Calculations on Se on the Si site (SeSi) in zinc blende SiGe (alloy with ordered site occupancy, spin-only moment 0 μ_B at charge state +2, 1 μ_B at charge state +1) with DD-r²SCAN (remark: such values missed their lab check) yield a lattice relaxation energy in charge state +2, starting from the relaxed structure of charge state +1 of 0.03 eV, a dimensionless Huang–Rhys coupling constant S for the defect relaxing in charge state +2 from its charge +1 geometry of 1.2, an effective mode energy in charge state +2, one-dimensional +2/+1 configuration coordinate of 27 meV, a lattice relaxation energy in charge state +1, starting from the relaxed structure of charge state +2 of 0.03 eV, a dimensionless Huang–Rhys coupling constant S for the defect relaxing in charge state +1 from its charge +2 geometry of 1.2 and an effective mode energy in charge state +1, one-dimensional +2/+1 configuration coordinate of 27 meV. With DFT-r2SCAN, we obtain for Ru at an interstitial site (Ru<sub>i</sub>) in monoclinic HfO<sub>2</sub> (P2<sub>1</sub>/c) (total magnetic moment 0 μB for q = 0 and 1 μB for q = -1, metastable configuration at q = -1) (remark: one charge is never the lowest (negative U); such values missed their lab check) a lattice relaxation energy in charge state 0, starting from the relaxed structure of charge state -1 of 0.50 eV, a dimensionless Huang–Rhys coupling constant S for the defect relaxing in charge state 0 from its charge -1 geometry of 21, an effective mode energy in charge state 0, one-dimensional 0/-1 configuration coordinate of 12 meV and an effective mode energy in charge state -1, one-dimensional 0/-1 configuration coordinate of 12 meV. With DD-r²SCAN, we obtain for a substitutional Cu dopant (CuGe) in diamond-cubic Ge (Fd-3m) (total magnetic moment 2 μB for q = -1 and 1 μB for q = -2) (remark: the spin is unsure; depends on the cell's size; such values missed their lab check) a lattice relaxation energy in charge state -1, starting from the relaxed structure of charge state -2 of 0.04 eV, a dimensionless Huang–Rhys coupling constant S for the defect relaxing in charge state -1 from its charge -2 geometry of 4.4, an effective mode energy in charge state -1, one-dimensional -1/-2 configuration coordinate of 8 meV, a lattice relaxation energy in charge state -2, starting from the relaxed structure of charge state -1 of 0.05 eV, a dimensionless Huang–Rhys coupling constant S for the defect relaxing in charge state -2 from its charge -1 geometry of 4.6 and an effective mode energy in charge state -2, one-dimensional -1/-2 configuration coordinate of 11 meV. Calculations on interstitial N in InGaZnO4 (P2/m) (with its cations ordered, net spin 2 μB at charge +1 and 1 μB at charge 0, in a metastable form at charge +1) with DD-r²SCAN (remark: one charge is never the lowest (negative U); such values missed their lab check) yield a lattice relaxation energy in charge state +1, starting from the relaxed structure of charge state 0 of 1.37 eV, a dimensionless Huang–Rhys coupling constant S for the defect relaxing in charge state +1 from its charge 0 geometry of 41, an effective mode energy in charge state +1, one-dimensional +1/0 configuration coordinate of 29 meV, a lattice relaxation energy in charge state 0, starting from the relaxed structure of charge state +1 of 1.53 eV, a dimensionless Huang–Rhys coupling constant S for the defect relaxing in charge state 0 from its charge +1 geometry of 43 and an effective mode energy in charge state 0, one-dimensional +1/0 configuration coordinate of 32 meV. With DFT-r2SCAN, we obtain for Ca on Si's site in 4H-SiC (P63mc) (on the quasi-cubic site of Si, net spin 1 μB at charge +1 and 2 μB at charge 0) (remark: the spin is unsure; may be a broken-symmetry spin state; such values missed their lab check) a lattice relaxation energy in charge state +1, starting from the relaxed structure of charge state 0 of 0.24 eV, a dimensionless Huang–Rhys coupling constant S for the defect relaxing in charge state +1 from its charge 0 geometry of 3.7, an effective mode energy in charge state +1, one-dimensional +1/0 configuration coordinate of 51 meV, a lattice relaxation energy in charge state 0, starting from the relaxed structure of charge state +1 of 0.20 eV, a dimensionless Huang–Rhys coupling constant S for the defect relaxing in charge state 0 from its charge +1 geometry of 3.2 and an effective mode energy in charge state 0, one-dimensional +1/0 configuration coordinate of 45 meV. With DFT-HSE06, we obtain for C at an interstitial site (C<sub>i</sub>) in monoclinic Ga<sub>2</sub>O<sub>3</sub> (total magnetic moment 1 μB for q = +3 and 0 μB for q = +2, metastable configuration at q = +2) (remark: one charge is never the lowest (negative U); a lower electronic state was found; such values missed their lab check) a lattice relaxation energy in charge state +3, starting from the relaxed structure of charge state +2 of 2.12 eV and a lattice relaxation energy in charge state +2, starting from the relaxed structure of charge state +3 of 1.99 eV. Calculations on Ru at an interstitial site (Ru<sub>i</sub>) in sapphire (Al<sub>2</sub>O<sub>3</sub>) (total magnetic moment 2 μB for q = 0 and 1 μB for q = -1) with DFT-HSE06 (remark: the spin is unsure; a lower electronic state was found; one charge is never the lowest (negative U); such values missed their lab check) yield a lattice relaxation energy in charge state 0, starting from the relaxed structure of charge state -1 of 2.40 eV. Calculations on Ru on the Ga site (RuGa) in wurtzite GaN (total magnetic moment 3 μB for q = 0 and 4 μB for q = -1, metastable configuration at q = 0) with DFT-r2SCAN (remark: a lower electronic state was found; the spin is unsure; such values missed their lab check) yield a lattice relaxation energy in charge state 0, starting from the relaxed structure of charge state -1 of 0.68 eV, a dimensionless Huang–Rhys coupling constant S for the defect relaxing in charge state 0 from its charge -1 geometry of 24, an effective mode energy in charge state 0, one-dimensional 0/-1 configuration coordinate of 24 meV, a lattice relaxation energy in charge state -1, starting from the relaxed structure of charge state 0 of 0.66 eV, a dimensionless Huang–Rhys coupling constant S for the defect relaxing in charge state -1 from its charge 0 geometry of 22 and an effective mode energy in charge state -1, one-dimensional 0/-1 configuration coordinate of 25 meV. Calculations on a lattice vacancy complexed with a substitutional C dopant (VSi–CSi) in diamond cubic Si (Fd-3m) (total magnetic moment 1 μB for q = -1 and 0 μB for q = -2) with DFT-r2SCAN (remark: the spin is unsure; one charge would lose its carrier to a band; such values missed their lab check) yield a lattice relaxation energy in charge state -1, starting from the relaxed structure of charge state -2 of 0.19 eV, a dimensionless Huang–Rhys coupling constant S for the defect relaxing in charge state -1 from its charge -2 geometry of 12, an effective mode energy in charge state -1, one-dimensional -1/-2 configuration coordinate of 15 meV, a lattice relaxation energy in charge state -2, starting from the relaxed structure of charge state -1 of 0.25 eV, a dimensionless Huang–Rhys coupling constant S for the defect relaxing in charge state -2 from its charge -1 geometry of 16 and an effective mode energy in charge state -2, one-dimensional -1/-2 configuration coordinate of 16 meV. With DD-r²SCAN, we obtain for C at an interstitial site (C<sub>i</sub>) in wurtzite AlN (total magnetic moment 0 μB for q = +2 and 1 μB for q = +1, metastable configuration at q = +2) (remark: such values missed their lab check) a lattice relaxation energy in charge state +2, starting from the relaxed structure of charge state +1 of 1.46 eV and a lattice relaxation energy in charge state +1, starting from the relaxed structure of charge state +2 of 1.55 eV. Calculations on F on C's site in C (Fd-3m) (net spin 1 μB at charge +2 and 0 μB at charge +1) with DD-r²SCAN (remark: may be a broken-symmetry spin state; such values missed their lab check) yield a lattice relaxation energy in charge state +2, starting from the relaxed structure of charge state +1 of 0.18 eV, a dimensionless Huang–Rhys coupling constant S for the defect relaxing in charge state +2 from its charge +1 geometry of 3.3, an effective mode energy in charge state +2, one-dimensional +2/+1 configuration coordinate of 53 meV, a lattice relaxation energy in charge state +1, starting from the relaxed structure of charge state +2 of 0.21 eV, a dimensionless Huang–Rhys coupling constant S for the defect relaxing in charge state +1 from its charge +2 geometry of 2.8 and an effective mode energy in charge state +1, one-dimensional +2/+1 configuration coordinate of 76 meV. Calculations on Fe on the Si site (FeSi) in beta-Si<sub>3</sub>N<sub>4</sub> (total magnetic moment 5 μB for q = -1 and 4 μB for q = -2) with HISS (remark: such values missed their lab check) yield a lattice relaxation energy in charge state -1, starting from the relaxed structure of charge state -2 of 0.68 eV, a dimensionless Huang–Rhys coupling constant S for the defect relaxing in charge state -1 from its charge -2 geometry of 7.0, an effective mode energy in charge state -1, one-dimensional -1/-2 configuration coordinate of 87 meV, a lattice relaxation energy in charge state -2, starting from the relaxed structure of charge state -1 of 0.66 eV, a dimensionless Huang–Rhys coupling constant S for the defect relaxing in charge state -2 from its charge -1 geometry of 7.0 and an effective mode energy in charge state -2, one-dimensional -1/-2 configuration coordinate of 83 meV. With HISS, we obtain for an O vacancy complexed with S on the O site (VO–SO) in alpha-quartz SiO<sub>2</sub> (total magnetic moment 1 μB for q = +1 and 0 μB for q = 0, metastable configuration at q = +1) (remark: one charge is never the lowest (negative U); such values missed their lab check) a lattice relaxation energy in charge state +1, starting from the relaxed structure of charge state 0 of 1.11 eV, a dimensionless Huang–Rhys coupling constant S for the defect relaxing in charge state +1 from its charge 0 geometry of 22, an effective mode energy in charge state +1, one-dimensional +1/0 configuration coordinate of 41 meV, a lattice relaxation energy in charge state 0, starting from the relaxed structure of charge state +1 of 1.16 eV, a dimensionless Huang–Rhys coupling constant S for the defect relaxing in charge state 0 from its charge +1 geometry of 21 and an effective mode energy in charge state 0, one-dimensional +1/0 configuration coordinate of 45 meV. With DD-r²SCAN, we obtain for Pt on the Hf site (PtHf) in HfZrO<sub>4</sub> (Pc) (total magnetic moment 1 μB for q = -1 and 0 μB for q = -2, metastable configuration at q = -1) (remark: such values missed their lab check) a lattice relaxation energy in charge state -1, starting from the relaxed structure of charge state -2 of 1.10 eV, a dimensionless Huang–Rhys coupling constant S for the defect relaxing in charge state -1 from its charge -2 geometry of 30, an effective mode energy in charge state -1, one-dimensional -1/-2 configuration coordinate of 31 meV, a lattice relaxation energy in charge state -2, starting from the relaxed structure of charge state -1 of 1.33 eV, a dimensionless Huang–Rhys coupling constant S for the defect relaxing in charge state -2 from its charge -1 geometry of 37 and an effective mode energy in charge state -2, one-dimensional -1/-2 configuration coordinate of 31 meV.